DFT results

Crystal & Symmetry & System & Method & Remark & Result \\
\hline
Y4OTe5 & C2/m & - & hybrid DFT (HSE06) & - & calculated E_gap 0.34 eV \\
Ta3Nb2Rh & P4/mmm & (001) biaxial strain, ε = +0.75% & DFT (r2SCAN) & - & calculated E_gap 0.00 eV \\
CrPt4NiP & P4/mmm & - & DFT (r2SCAN) & - & density of states within about 0.2 eV of the Fermi energy 0.792 states/eV per atom; spin polarisation near the Fermi level 73.37 %; largest local spin magnetic moment μ_spin 3.140 μ_B \\
Ti3Pd5 & P4/mmm & at a pressure of 20 GPa & DFT (PBEsol) & - & density of states within about 0.2 eV of the Fermi energy 0.619 states/eV per atom \\
FeNi2Ga & P4/mmm & - & DFT (r2SCAN) & doubtful & volume per atom 11.7 Å3/atom \\
Sr2TiOsO6 & Fm-3m & - & hybrid DFT (HSE06) & - & lowest Γ-point phonon frequency excluding acoustic modes (imaginary reported as negative) 62.18 cm-1 \\
KSbTe2 & R3m & - & DFT (r2SCAN) & without LO-TO splitting & ω_max(Γ) 157 cm-1 \\
HfPdNi2Si4 & Pm & - & DFT (LDA) & - & density of states within about 0.2 eV of the Fermi energy 0.433 states/eV per atom \\